Simulation summary

At the r2SCAN meta-GGA level, an O vacancy near the polar 4H-SiC/SiO2 interfaces (model 4) (5.1 Å into the amorphous SiO2 from interface 1, the Si face, (0001), of 4H-SiC against SiO2, total charge 0, reaction: Si-Si + a free H atom → Si• + H-Si, or a bridge of H) (remark: one path at one site in one model; may include a change elsewhere in the stack; the start is hardly a minimum; not checked against measurements) shows an initial-state energy vs. neutral site plus a gas-phase H atom of -0.05 eV. According to harmonic transition-state theory on optB88-vdW//rev-vdW-DF2, Ir(cycloocta-1,5-diene)(C5H5)_ads → Ir(cyclo[CCH2CH2CHCHCH2CH2CH])(C5H5)_ads + H_ads on the (211) facet of iridium (cod: 1,5-cyclooctadiene) (remark: the same calculation in rev-vdW-DF2 missed its lab check on barriers; the barrier may be far too high, as the path may not begin at the reactant's lowest pose) has a log₁₀(k_−1/s⁻¹), reverse step, per site with θ = 1 for each reacting adsorbate, T = 300 °C of -7.7. At the r2SCAN on HSE06 geometries level, the C_Si–N_C center in zincblende SiC (3C polytype, charge 0, spin 1/2, about C3v symmetry, nucleus: N with 3 Si at 1.77 Å, part of the defect, 2.72 Å from the atom with the most spin) (remark: in a test radical the isotropic part was over 25% off the all-electron value) shows an isotropic ¹⁴N hfcc of 15.6 MHz and a ¹⁴N dipolar HFCC A_dip (A∥ = A_iso + 2A_dip) of 0.58 MHz. According to HSE06 hybrid DFT, N on O's site in ZrSiO4 (I41/amd) (net spin 1 μB at charge 0 and 0 μB at charge -1) (remark: such values missed their lab check) has an emission bandwidth at 0 K for electron capture by a center of charge 0 of 0.61 eV and a full width at half maximum of the emission band at 0 K for hole capture at charge -1 of 0.62 eV. At the RPBE//rev-vdW-DF2 level, the reaction ScCp2Cl* → Sc(cyclo[CCHCHCHCH])CpCl* + H* on Al/Sc-terminated Al3Sc(111) precovered with 3.4 CH3CH(CH2)CH3 per nm² (2.03 nm² cell) (remark: it binds differently on the clean surface) shows a change in apparent activation energy relative to the clean surface, both measured from the gas phase of 2.97 eV. According to HSE06 hybrid DFT, Zr on Si's site next to interstitial K in α-quartz SiO2 (P3221) (charge 0, spin 1/2, about C1 symmetry, nucleus: O with 1 Si at 1.58 Å and 1 Zr at 2.00 Å, 2.0 Å from the atom with the most spin) (remark: this charge is never the stable one) has a principal component of A(¹⁷O) with the smallest absolute value of -6.54 MHz, an intermediate-magnitude principal value of the ¹⁷O hyperfine tensor of -7.63 MHz, a largest-magnitude principal value of the ¹⁷O hyperfine tensor of -12.5 MHz and a core contribution to the ¹⁷O Fermi contact term of 0.27 MHz. According to ωB97X-D3(BJ), the product-side complex on the gas-phase ligand-exchange pathway from ReF6 + AlCl3 to ReClF5 + AlCl2F (S = 1/2) has a Re-F internuclear distance for the bond broken in going from reactants to products of 3.64 Å, a Re-F Mayer bond order (bond broken by the reaction) of 0.00, an Al-Cl internuclear distance for the bond broken in going from reactants to products of 3.56 Å, an Al-Cl Mayer bond order (bond broken by the reaction) of 0.00, a separation of the rhenium and chlorine atoms between which the reaction forms a bond of 2.20 Å and a Mayer bond order for the rhenium–chlorine bond established in the course of the reaction of 1.38. At the r2SCAN meta-GGA level, the F_O defect in a-In-Ga-Zn-O with a cation ratio of In:Ga:Zn = 3:1:1 (O site, d(O–In) = 2.10, 2.18, 2.23, 2.40 Å in the pristine structure) (remark: a learned potential made the glass; not checked against measurements; one site in one model; one of its charges may have a lower form; in a larger cell the conduction band may take its electrons; includes a lasting rearrangement of the glass) shows an Ec − ε(+/-) of -1.55 eV. At the DFT (PBEsol) level, Zn at the coincidence interface of W(001) with TiN(001) (one solute atom per 0.80 nm², matched at 8:9 surface cells, rotated by 45°, TiN strained by -0.2% and -0.2%) (remark: the same calculation in r2SCAN missed its lab check; an idealized interface, with no sites tried inside the TiN) shows a Δ(2γ_int) per solute atom in the Rice-Wang model, solute on the W fracture surface (negative = embrittling) of -0.85 eV. According to ωB97M-V/SMD//B3LYP-D4 with 12 explicit outer waters, the aqueous equilibrium [VO(H3SiO4)(OH)(H2O)3]⁺ + H4SiO4 ⇌ [VO(H3SiO4)2(H2O)3]⁺ + H2O (ligand, in any protonation state: silicate) (remark: not checked against measurements, and ωB97M-V/SMD's mean absolute error on binding constants is 2.5 log units) has a log K at 25 °C of 0.1 and a standard free energy of reaction (ΔG°_r, 25 °C) of -0.5 kJ mol⁻¹. At the DFT-LDA level, a 5-layer MoSe2 slab with layer sequence AbA, CaC, BcB, CaC, AbA, listed from the bottom (sites labeled bottom to top, uppercase for anions and lowercase for cations) (remark: not checked against measurements) shows a cell parameter a (kept at the isolated-layer value) of 3.244 Å, a dipole potential step (upper vacuum relative to lower vacuum) of 0.0 mV and a vertical 2D polarization (up is positive) of 0.000 pC/m. According to r2SCAN+rVV10//rev-vdW-DF2, Langmuir–Hinshelwood reaction of Mo(acac)* with H* to Mo* + Hacac* on the Mo(111) facet (Hacac: acetylacetone (enol), acac: acetylacetonate) (remark: this method puts whole depositions too far uphill) has a ΔE of reaction with adsorbates at infinite separation of 1.12 eV. At the r2SCAN+rVV10 level, a 5-atom Pd cluster on Pt(111) (lowest form found, unreacted with the surface) (remark: this method missed its lab check; the program warned about an electronic state; this method wrongly makes the bulk metal magnetic) shows a formation energy per atom relative to the bulk metal of 0.43 eV. At the rev-vdW-DF2//r2SCAN+rVV10 level, the removal of one surface atom as W(g) on initially bare W(110), after adsorbing 1.2 N per nm² (0.85 nm² cell) (remark: not checked against measurements; an upper bound) shows a minimum removal energy over the sites sampled, any ligands coming from the surface of 9.82 eV. According to DD-PBE0 on HSE06 geometries, the In_Hf–Si_Hf center in monoclinic HfO2 (charge 0, spin 1/2, about C1 symmetry, nucleus: O with 1 Si at 1.83 Å and 2 Hf at 2.11 Å, 2.48 Å from the atom with the most spin) (remark: a lower, rearranged state exists) has an isotropic ¹⁷O hyperfine constant A_iso of -2.70 MHz, a ¹⁷O anisotropic HFCC A_aniso (A∥ = A_iso + 2A_aniso) of -3.26 MHz, a ¹⁷O quadrupole coupling constant of -2.86 MHz and an integrated spin magnetization in the atom's Voronoi volume of 0.017 electrons. At the LAK on r2SCAN geometries level, an O atom (bonded to 1 In and 2 Ga; 3.31 Å from the defect) at interstitial H (charge -1; as a hydroxyl; nearest metals Zn at 2.3 Å, Zn at 2.4 Å, Ga at 2.7 Å, Zn at 2.9 Å and Ga at 3.0 Å) in a-InGaZnO (In:Ga:Zn = 2:1:3) (remark: such values missed their lab check; a learned potential made the glass; it may ionize in a larger cell; metals trap two of the electrons, and in HSE06 such forms are almost never as stable as charge +1) shows a ¹⁷O quadrupole coupling constant (C_Q) of 4.59 MHz. At the harmonic transition-state theory on rev-vdW-DF2 level, the reaction H2O* → OH* + H* on Ru(0001) precovered with 1.9 (Cp) per nm² (1.59 nm² cell) (remark: this method missed its lab check on clean surfaces' barriers) shows a log10 of the forward rate constant in s⁻¹ at 200 °C of 7.6, a log10 of the forward rate constant in s⁻¹ at 300 °C of 8.5, a log10 of the forward rate constant in s⁻¹ at 400 °C of 9.1 and a log₁₀(k_−1/s⁻¹), reverse step, per site with θ = 1 for each reacting adsorbate, T = 300 °C of 3.5. At the r2SCAN + one-dimensional multiphonon theory with HSE06 coupling level, the Hf_In–Vac_Ga center in monoclinic InGaZnO4 (P2/m) (cation-ordered structure, In site coordinated by 6 O, average distance 2.19 Å, total magnetic moment 2 μB for q = 0 and 1 μB for q = -1) (remark: one charge is never the lowest (negative U); from an extrapolated curve; such values missed their lab check badly, and real capture can be far faster) shows a σn (direct multiphonon, 300 K, q = 0) of 5.6e-21 cm². According to LAK on r2SCAN geometries, an In atom (bonded to 5 O; 2.78 Å from the defect) at an O vacancy holding one H (charge -1; as H on metal; the missing O was bonded to 1 In and 2 Ga; nearest metals Ga at 1.5 Å, In at 1.6 Å, Ga at 2.3 Å, Ga at 3.3 Å and In at 3.4 Å) in amorphous indium gallium oxide with an atomic In:Ga ratio of 1:2 (remark: such values missed their lab check, which had only other elements; a learned potential made the glass; metals trap two of the electrons, and in HSE06 such forms are almost never as stable as charge +1) has a quadrupole coupling constant C_Q of ¹¹⁵In of -102 MHz. According to r2SCAN meta-GGA, Ga on N's site in ZrN (Fm-3m) (remark: not checked against measurements) has a defect formation energy of dissolved Ga, chemical potentials set by bulk Ga and N2 of 6.57 eV. At the optB86b-vdW level, a parallel heterobilayer of MgCl2 on HfS2 with AbC BcA stacking (stacking order: bottom → top, anions: uppercase, in-plane lattices: strained to match) (remark: not checked against measurements) shows a valence band maximum with respect to the top-surface vacuum level of -6.422 eV and a CB edge position vs. top vacuum level of -5.231 eV. According to HSE06 hybrid DFT, the N_O–Sn_Ga center in beta-Ga2O3 (C2/m) (charge +1, spin 1/2, on the Ga site with 6 O at a mean 2.00 Å and the O site with 3 Ga at a mean 1.87 Å, about Cs symmetry, nucleus: Ga with 6 O at 1.93 to 2.09 Å, 3.42 Å from the atom with the most spin) has a ⁶⁹Ga quadrupolar coupling constant CQ of 9.74 MHz, an EFG asymmetry parameter η of 0.85, an integrated spin magnetization in the atom's Voronoi volume of -0.001 electrons and a Np↑ − Np↓ in the atom's PAW sphere of -0.001 electrons. At the r2SCAN ΔSCF level, the Sc_Zr–Vac_O center in monoclinic ZrO2 (charge +1, on the O site with 3 Zr at 2.05 to 2.16 Å, atom: Sc with 6 O at 2.06 to 2.25 Å, part of the defect) (remark: such values missed their lab check, which had only other elements) shows a Sc 2p BE shift referenced to the scandium-on-zirconium defect with charge -1 of 0.40 eV, an initial-state Sc 2p binding-energy shift with respect to the Sc_Zr defect with charge -1 of 0.43 eV and a final-state component of the Sc 2p CLS (vs. Sc_Zr with q = -1) of -0.03 eV. According to r2SCAN + harmonic transition-state theory, P_i migration in tetragonal Ru2Al3 (I4/mmm) (in the (001) plane, along the fastest direction, PH3 and H2 at 1 bar each, hypothetical dilute solid solution with no compound phases) (remark: not checked against measurements) has a log10 permeability in atoms/(m·s) at 100 °C of -28.8, a log10 permeability in atoms/(m·s) at 400 °C of -5.9 and a log10 permeability in atoms/(m·s) at 800 °C of 4.8. At the r2SCAN meta-GGA level, the Cu_i defect in hafnon (HfSiO4) shows a Bader charge of the Cu atom in charge state +3 of 1.25 e, a Bader charge of the Cu atom in charge state +2 of 1.13 e, a Bader charge of the Cu atom in charge state +1 of 0.68 e and a Bader charge of the Cu atom in charge state -1 of -0.08 e. At the LAK ΔSCF on r2SCAN geometries level, an In atom (with a share of the trapped electrons; neighbours O at 2.13, 2.27, 2.28, 2.34 and 2.43 Å; nearest metal In at 2.88 Å; 1.66 Å from the defect) at an O vacancy (charge 0; the missing O was bonded to 3 In; nearest metals In at 1.3 Å, In at 1.7 Å, In at 3.4 Å, Zn at 3.5 Å and In at 3.5 Å) in amorphous indium zinc oxide with an atomic In:Zn ratio of 2:1 (remark: not checked against measurements; a learned potential made the glass; the structure isn't a minimum in HSE06; it may ionize in a larger cell; includes a lasting rearrangement of the glass) shows a core-electron binding energy shift ΔCEBE of In 3d from the In mean in the defect-free film of -0.62 eV. According to RPBE, an isolated Au adatom on Ta(110) under 1.5% biaxial tensile strain (remark: not checked against measurements) has a lowest-barrier direction's hop activation energy of 0.335 eV. At the HSE06 hybrid DFT level, the P_N–F_i center in wurtzite GaN (net spin moment: 0 μB for charge +1, 1 μB for charge 0) (remark: one charge is never the lowest (negative U); one vibration describes it poorly; from an extrapolated curve; such values missed their lab check) shows a Huang–Rhys factor in charge state 0, starting from the geometry of charge state +1 of 65. At the ωB97M-V/C-PCM//B3LYP-D4 level, HF2⁻ attack on a SiF3-OSi(OH)3 cluster representing SiO2 with Si–O bond rupture in aqueous medium (extra explicit waters: 2, etchant: 1 M, mechanism: associative) (remark: this method missed its lab check) shows a ΔG(separated reactants → reactant complex) at 25 °C of 0.5 kJ mol⁻¹, a ΔG for forming the first intermediate, an adduct, from the separate reactants at 25 °C of -30.6 kJ mol⁻¹, a free energy of the Si–F bond-forming/H-transfer transition state TS2 at 25 °C relative to the reactants at infinite separation of 3.5 kJ mol⁻¹, a ΔG(separated reactants → adduct Int2) at 25 °C of -16.4 kJ mol⁻¹, a Gibbs free energy of the third intermediate (adduct) relative to the separated reactants at 25 °C of -40.9 kJ mol⁻¹ and a Gibbs free energy of the fourth transition state (Si-O bond cleavage) relative to the separated reactants at 25 °C of -24.4 kJ mol⁻¹. According to DFT (PBEsol), the band of the symmetric La-F stretch of F bonded to two La (mixed with the antisymmetric La-F stretch of F bonded to four La; antisymmetric La-F stretch of F bonded to three La; one mode per cell) on fluorinated hexagonal La2O3(0001), with 15.0 F per nm² (in-plane cell area of 1.2 nm²) (remark: such values missed their lab check in r2SCAN+rVV10; one of several forms of this termination; less sure, as it couples to atoms that were held) has a wave number (harmonic) of 338 1/cm. According to LC-ωPBE-D3(BJ)/SMD//B3LYP-D4 with no outer waters, the ligand exchange [Au(C2H3N3)(H2O)]⁺ + C2H3N3 → [Au(C2H3N3)2]⁺ + H2O in water (ligand, in any protonation state: 1,2,4-triazole) (remark: the same calculation in ωB97M-V/SMD missed its lab check; the method's mean absolute error on like measurements is 10.4 log units) has a common logarithm of the equilibrium binding constant at 25 °C of 9.4. According to r2SCAN meta-GGA, the La_Al–Vac_O center in corundum (Al2O3) (net spin moment: 1 μB for charge -1, 0 μB for charge -2) (remark: the spin is unsure; a lower electronic state was found; one charge would lose its carrier to a band; such values missed their lab check) has a reorganisation energy λ for q = -1, starting at the q = -2 equilibrium geometry of 1.14 eV, a Huang–Rhys factor in charge state -1, starting from the geometry of charge state -2 of 18, a 1D effective phonon energy ħΩ, charge -1, -1/-2 CCD of 50 meV, a reorganisation energy λ for q = -2, starting at the q = -1 equilibrium geometry of 1.05 eV, a Huang–Rhys factor in charge state -2, starting from the geometry of charge state -1 of 17 and a 1D effective phonon energy ħΩ, charge -2, -1/-2 CCD of 47 meV.